Computed values

Formula	Symmetry	Case	Method	Remark	Result
RhPt8Al2	C2/m	-	HSE06	-	calculated band gap E_g 0.00 eV
Ba3Ti2MnO9	P-3m1	neutral missing Ba atom (V_Ba) (site 1 of 2), 45-atom cell, chemical potentials of the pure elements	PBEsol	-	E_f 8.45 eV
Sr3AlO4H	I4/mcm	S atom occupying an O lattice site (S_O), substituted fraction x = 1/16	r2SCAN	-	lattice parameter a 6.861 Å; c-axis length 11.27 Å; mean nearest-neighbor distance d_NN of the dopant site 2.194 Å; atomic volume change ΔΩ/Ω_0 4.623 %
Ba2Au3CuAs4	C222	Sb atom occupying an As lattice site (Sb_As) (site 3 of 3), substituted fraction x = 1/12	PET-MAD-S 1.6 (machine-learned potential)	-	energy of substitution -0.16 eV
delafossite YCuO2	R-3m	Nb atom occupying a Cu lattice site (Nb_Cu), 14.3% Nb substitution	r2SCAN	doubtful: the cells may differ in a second way, such as a distortion that only some of them made, so their differences needn't come from the stated change	⟨d_NN⟩ (dopant site, 2-fold coordination) 1.936 Å; atomic volume change ΔΩ/Ω_0 -0.385 %
RbAgO2	Pmmm	-	r²SCAN-L	-	mean atomic volume 17.4 Å3/atom
TaPt2SSe5	P3m1	neutral missing Pt atom (V_Pt) (next to 3 S and 3 Se), 36-atom cell, chemical potentials of the pure elements	mBEEF	doubtful: it includes the strain energy of another functional's geometry	E_f 4.35 eV
(10-10)-oriented ZrCrGe surface	P-62m	d_slab = 5.8 Å	r2SCAN	-	density of states within about 0.2 eV of the Fermi energy 0.512 states/eV per atom; spin polarization around the Fermi energy 15.76 %; highest spin magnetic moment among all atomic sites 3.468 μB